DFT results

With HSE06, we obtain for P substituting for O (3-fold site) in M-type GdTaO4 (space group C2/c) (1 in 16) a substitution energy of 7.46 eV.
With r2SCAN+SOC, we obtain for a (001)-oriented Sc2SbSe surface (space group Pnma) (slab thickness = 13.4 Å) an electron work function of 2.39 eV.
Calculations on a V(La)^{0} center (next to 4 Au and 3 Pt) in La4Pt3Au (space group Pmm2) (32-atom supercell) with HSEsol yield a DOS near E_F (about ±0.4 eV) of 0.638 states/eV per atom.
With DD-r2SCANH, we obtain for a Hf(La) center in Cs2LaLuS4 (space group P-3m1) (substituted fraction x = 1/4) (remark: doubtful: the k-mesh, or the interpolation on it, may be too coarse) a calculated widest band gap in the vicinity of the Fermi level of 2.748 eV.
With r2SCAN, we obtain for a La(Ba) center in Ba2CaS3 (space group P-3m1) (with 12.5% lanthanum) a cell parameter a of 4.331 Å, a unit cell dimension c of 10.65 Å, an avg. dopant–NN distance (6 neighbors) of 2.978 Å and a relative change in volume per atom of -2.530 %.
Calculations on CrMoRu6Al4 (space group Amm2) with r2SCAN+rVV10 yield a net spin moment of 0.16 μB per atom.
With HSE06, we obtain for Cs2UI4Br2 (space group I4/mmm) a net spin moment of 0.22 μB per atom.
With HSE06, we obtain for a S(O) center (site 3 of 3) in Lu2Ge2O7 (space group C2/m) (substituted fraction x = 1/21) a substitution energy of 3.07 eV.
Calculations on a (100)-oriented Pb3Sn2Se2Te3 surface (space group C2/m) (slab thickness = 12.8 Å) with MVS yield a valence band maximum below the vacuum level of 4.40 eV.
Calculations on B5N4P (space group I-4m2) with r2SCAN yield a cell parameter a of 2.689 Å and a unit cell dimension c of 19.11 Å.
With SOGGA, we obtain for Ga substituting for Sn in Au4In2SnSb (space group I4/mmm) (1 in 4) (remark: doubtful: it includes the strain energy of another functional's geometry) a substitution energy of 0.09 eV.
With PET-OMat-S (machine-learned potential), we obtain for Sc4NiCu2Ga (space group R-3m) a single-crystal elastic constant C44 of 36.42 GPa, a ν (Hill average) of 0.309, a longitudinal sound speed in the polycrystalline material of 5.196 km s⁻¹, an aggregate shear-wave velocity V_S of 2.732 km s⁻¹ and a Debye temperature (elastic) of 351.9 K.
Calculations on NbCoSi (space group Pnma) with r2SCAN+rVV10 yield a DOS near E_F (about ±0.4 eV) of 0.452 states/eV per atom.
Calculations on the (10-11) surface of RhCo4 (space group R-3m) (6.6 Å film) with optB88-vdW yield a net spin moment of 1.52 μB per atom.
Calculations on CoPt2Rh12 (space group I4/m) with r2SCAN yield a calculated E_g of 0.00 eV.
Calculations on TiMoGe (space group Pnma) with r2SCAN yield a DOS near E_F (about ±0.4 eV) of 0.500 states/eV per atom.
Calculations on a Bi(Te) center in Pb4S2SeTe (space group P-1) (substituted fraction x = 1/4) with HSE06 yield a calculated widest band gap in the vicinity of the Fermi level of 0.643 eV and a calculated HOMO-LUMO energy gap ΔE_HL of 0.000 eV.
With r2SCAN, we obtain for S substituting for O (next to 1 W) in WO3 (space group P63/mcm) (1 in 18) a cell parameter a of 7.554 Å, a unit cell dimension c of 7.438 Å, an average distance from the dopant atom to the nearest neighboring atom of 2.203 Å and a relative change in volume per atom of 5.260 %.
With r2SCAN+SOC, we obtain for Pt substituting for Ir (next to 12 Ir) in RuIr3 (space group P-6m2) (1 in 27) a substitution energy of 0.21 eV.
With r2SCAN+D3(BJ)-ATM, we obtain for a (101)-oriented V5S4 surface (space group I4/m) (slab thickness = 11.8 Å) an electron work function of 3.79 eV.
With PBEsol, we obtain for MgCu4P2 (space group P4_2/mnm) a volume per atom of 13.3 Å³ per atom.
With LDA, we obtain for a Bi(Se) center (next to 3 Ti) in TiMoSe2Te2 (space group P3m1) (substituted fraction x = 1/8) a DOS near E_F (about ±0.4 eV) of 0.488 states/eV per atom.
Calculations on a (10-10)-oriented BaY2S3 surface (space group P-3m1) (slab thickness = 13.8 Å) with PBEsol yield a calculated E_g of 0.00 eV.
Calculations on a (010)-oriented InBiO4 surface (space group Cmmm) (slab thickness = 10.6 Å) with HSE06 yield a calculated direct gap E_g,dir of 1.377 eV.
With r2SCAN, we obtain for the (110) surface of YbPtSb (space group F-43m) (4.6 Å film) (remark: doubtful) a surface energy of 0.95 J/m2.
With SevenNet-0 (machine-learned potential), we obtain for CaPbGeO4 (space group Fdd2) a maximum zone-centre vibrational frequency of the computational cell of 696.3 cm^-1.
Calculations on a Sr(La) center (next to 8 Ge and 4 Pt) in La2PtGe3 (space group Pmm2) (substituted fraction x = 1/8) with SevenNet-0 (machine-learned potential) yield a substitution energy of 0.74 eV.
With PBEsol, we obtain for a (11-20)-oriented In2Ga3AsSb4 surface (space group R3m) (slab thickness = 6.6 Å) a surface energy of 0.53 J/m2.
With HSE06, we obtain for a (110)-oriented MgZrPdAg surface (space group F-43m) (slab thickness = 13.9 Å) (remark: doubtful: it includes the strain energy of another functional's geometry) a surface energy of 1.21 J/m2.
With HLE17, we obtain for GeIn2Te4 (space group C2/m) a DOS near E_F (about ±0.4 eV) of 0.257 states/eV per atom.
Calculations on SrPtSb (space group P-6m2) with r2SCAN yield a ΔH_f of -1.09 eV/atom.
With r2SCAN, we obtain for a (110)-oriented Sc5IrNi4 surface (space group P4/mmm) (slab thickness = 6.6 Å) a calculated E_g of 0.00 eV.